According to HSE06 on r2SCAN geometries, an In atom (bonded to 6 O; 3.99 Å from the defect) at interstitial H (charge -1; as H on metal; nearest metals In at 1.8 Å, In at 3.1 Å, In at 3.4 Å, In at 3.5 Å and In at 3.5 Å) in amorphous In-Ga-Zn oxide (In:Ga:Zn = 4:1:1) (remark: such values missed their lab check, which had only other elements; a learned potential made the glass; usually not the lowest form at this charge) has a ¹¹⁵In NQCC (C_Q) of 238 MHz.

At the DFT (r2SCAN) level, an In atom (bonded to 6 O; 3.66 Å from the defect) at interstitial H (charge -1; as a hydroxyl; nearest metals Zn at 2.2 Å, Ga at 2.2 Å, In at 2.7 Å, Zn at 2.8 Å and Ga at 3.1 Å) in amorphous indium gallium zinc oxide with an atomic ratio of In:Ga:Zn = 1:2:1 (remark: such values missed their lab check, which had only other elements; a learned potential made the glass; metals trap two of the electrons, and in HSE06 such forms are almost never as stable as charge +1) shows a ¹¹⁵In NQCC (C_Q) of -109 MHz and an asymmetry η_Q of the quadrupole coupling tensor of 0.41.

According to DFT (r2SCAN), an In atom (bonded to 6 O at 2.07 to 2.48 Å) in amorphous indium gallium zinc oxide with an atomic ratio of In:Ga:Zn = 3:2:1 (defect-free, quenched sample 5) (remark: such values missed their lab check, which had only other elements; a learned potential made the glass) has a ¹¹⁵In NQCC (C_Q) of 283 MHz and an asymmetry η_Q of the quadrupole coupling tensor of 0.42.

According to HSE06 on r2SCAN geometries, an In atom (bonded to 5 O; 3.10 Å from the defect) at an O vacancy with one H 2.6 Å away (charge -1; as H on metal; the missing O was bonded to 2 In and 1 Ga; the metals nearest to the vacant site are Ga at 1.6 Å, In at 1.9 Å, In at 2.0 Å, Ga at 3.6 Å and In at 3.7 Å) in amorphous In-Ga mixed oxide with a molar In-to-Ga ratio of 1:1 (remark: such values missed their lab check, which had only other elements; a learned potential made the glass; metals trap two of the electrons, and in HSE06 such forms are almost never as stable as charge +1) has a ¹¹⁵In NQCC (C_Q) of -222 MHz.

According to LAK on r2SCAN geometries, an In atom (bonded to 6 O; 3.64 Å from the defect) at an O vacancy holding two H (charge +2; as one H on metal and a hydroxyl; the missing O was bonded to 2 In and 1 Ga; nearest metals Ga at 1.7 Å, In at 2.3 Å, In at 2.9 Å, In at 3.3 Å and Zn at 3.4 Å) in amorphous indium gallium zinc oxide with an atomic ratio of In:Ga:Zn = 3:1:1 (remark: such values missed their lab check, which had only other elements; a learned potential made the glass; includes a lasting rearrangement of the glass) has a ¹¹⁵In NQCC (C_Q) of 81 MHz.

At the LAK on r2SCAN geometries level, an In atom (bonded to 6 O; 3.89 Å from the defect) at an O vacancy holding two H (charge 0; as two H on metals; the missing O was bonded to 4 In; nearest metals In at 2.1 Å, In at 2.3 Å, In at 2.4 Å, In at 2.8 Å and Zn at 3.7 Å) in amorphous In-Zn oxide (In:Zn = 2:1) (remark: such values missed their lab check, which had only other elements; a learned potential made the glass) shows a ¹¹⁵In NQCC (C_Q) of 90 MHz.

At the LAK on r2SCAN geometries level, an In atom (with a share of the trapped electrons; neighbours O at 2.18, 2.19 and 2.29 Å; H at 1.86 Å; nearest metal Ga at 2.76 Å; 1.4 Å from the defect) at an O vacancy with one H 2.5 Å away (charge -1; as H on metal; the missing O was bonded to 2 In and 1 Ga; the metals nearest to the vacant site are In at 1.4 Å, Ga at 1.6 Å, In at 2.2 Å, In at 3.2 Å and In at 3.5 Å) in amorphous indium gallium zinc oxide with an atomic ratio of In:Ga:Zn = 10:1:1 (remark: such values missed their lab check, which had only other elements; a learned potential made the glass; metals trap two of the electrons, and in HSE06 such forms are almost never as stable as charge +1) shows a ¹¹⁵In NQCC (C_Q) of 199 MHz and an asymmetry η_Q of the quadrupole coupling tensor of 0.35.

At the LAK on r2SCAN geometries level, an In atom (bonded to 6 O; 3.56 Å from the defect) at an O vacancy holding one H (charge -1; as H on metal; the missing O was bonded to 4 Zn; nearest metals Zn at 1.8 Å, Zn at 1.8 Å, Zn at 2.0 Å, Zn at 2.1 Å and Zn at 2.9 Å) in amorphous In-Zn mixed oxide with a molar In-to-Zn ratio of 1:2 (remark: such values missed their lab check, which had only other elements; a learned potential made the glass; it may ionize in a larger cell; metals trap two of the electrons, and in HSE06 such forms are almost never as stable as charge +1) shows a ¹¹⁵In NQCC (C_Q) of 219 MHz.

According to LAK on r2SCAN geometries, an In atom (bonded to 6 O; 3.62 Å from the defect) at interstitial H (charge -1; as a hydroxyl; nearest metals Zn at 2.5 Å, Zn at 2.6 Å, Zn at 2.6 Å, Zn at 2.6 Å and In at 2.7 Å) in amorphous indium gallium zinc oxide with an atomic ratio of In:Ga:Zn = 1:1:2 (remark: such values missed their lab check, which had only other elements; a learned potential made the glass; it may ionize in a larger cell; metals trap two of the electrons, and in HSE06 such forms are almost never as stable as charge +1; includes a lasting rearrangement of the glass) has a ¹¹⁵In NQCC (C_Q) of 126 MHz.

At the LAK on r2SCAN geometries level, an In atom (bonded to 4 O; 3.74 Å from the defect) at an O vacancy (charge 0; the missing O was bonded to 3 In and 1 Zn; nearest metals Zn at 1.6 Å, In at 2.0 Å, In at 2.0 Å, In at 2.9 Å and In at 3.1 Å) in amorphous In-Zn mixed oxide with a molar In-to-Zn ratio of 1:1 (remark: such values missed their lab check, which had only other elements; a learned potential made the glass) shows a ¹¹⁵In NQCC (C_Q) of 245 MHz.

At the LAK on r2SCAN geometries level, an In atom (bonded to 6 O; 3.45 Å from the defect) at an O vacancy holding one H (charge -1; as H on metal; the missing O was bonded to 3 In and 1 Ga; nearest metals In at 1.9 Å, In at 2.0 Å, Ga at 2.1 Å, In at 2.7 Å and Ga at 3.7 Å) in amorphous In-Ga mixed oxide with a molar In-to-Ga ratio of 3:1 (remark: such values missed their lab check, which had only other elements; a learned potential made the glass; it may ionize in a larger cell; metals trap two of the electrons, and in HSE06 such forms are almost never as stable as charge +1; the sign means little, as η is near 1) shows a ¹¹⁵In NQCC (C_Q) of -86 MHz.

According to DFT (r2SCAN), an In atom (bonded to 5 O; 3.11 Å from the defect) at an O vacancy with one H 2.6 Å away (charge -1; as H on metal; the missing O was bonded to 3 In; the metals nearest to the vacant site are In at 1.7 Å, In at 1.8 Å, In at 2.3 Å, In at 3.1 Å and Ga at 3.4 Å) in amorphous indium gallium zinc oxide with an atomic ratio of In:Ga:Zn = 2:1:1 (remark: such values missed their lab check, which had only other elements; a learned potential made the glass; it may ionize in a larger cell; metals trap two of the electrons, and in HSE06 such forms are almost never as stable as charge +1; the sign means little, as η is near 1) has a ¹¹⁵In NQCC (C_Q) of 185 MHz and an asymmetry η_Q of the quadrupole coupling tensor of 1.